Simulation summary

Calculations on Al2 Zr3 (space group P4$_{2}$/mnm) with PBEsol yield a K$_{0}$ of 112 GPa.
With r2SCAN, we obtain for Ir1 Sb1 Se1 (space group Pmn2$_{1}$) a K$_{0}$ of 136 GPa.
Calculations on Zr2CN (space group P63/mmc) with r2SCAN yield a K$_{0}$ of 235 GPa.
With r²SCAN+rVV10, we obtain for Ag2 Cs3 Ga1 S4 (space group P2$_{1}$/c) a K$_{0}$ of 21 GPa.
Calculations on Na6Bi2Mg2HgCdO12 (space group P2) with r2SCAN yield a K$_{0}$ of 92 GPa.
With PBEsol, we obtain for Li2 N7 Y6 (space group R$\bar{3}$m) a K$_{0}$ of 146 GPa.
With r2SCAN, we obtain for Cs4Mg3Cl2F8 (space group Cmce) a K$_{0}$ of 24 GPa.
Calculations on HfCu (space group P4/nmm) with r2SCAN yield a K$_{0}$ of 136 GPa.
Calculations on Mn1 O4 Ti1 (space group Cmmm) with r²SCAN+U yield a K$_{0}$ of 240 GPa.
With r2SCAN, we obtain for Hf1 N2 Nb2 O6 Ti1 (space group P$\bar{1}$) a K$_{0}$ of 227 GPa.
Calculations on Be1 Si1 Sr1 (space group P6$_{3}$/mmc) with r2SCAN yield a K$_{0}$ of 59 GPa.
Calculations on A15 Nb$_{3}$Si (space group Pm$\bar{3}$n) with r2SCAN yield a K$_{0}$ of 185 GPa.